Computed values

DFT-HSE06 gives Ni on B's site in BN [F-43m] (charge 0, spin 3/2, about Td symmetry, nucleus: Ni with 4 N at 1.79 Å, part of the defect and with the most spin) (remark: transition-metal guests' couplings missed their lab check; much of the isotropic part may be the PAW potential's error; the orbital term is left out, and may be large) a principal ⁶¹Ni hyperfine value (smallest in size) of 53.9 MHz, a principal ⁶¹Ni hyperfine value (middle in size) of 53.9 MHz, a principal ⁶¹Ni hyperfine value (largest in size) of 53.9 MHz and a core-polarization part of the isotropic ⁶¹Ni hyperfine coupling of 50.2 MHz.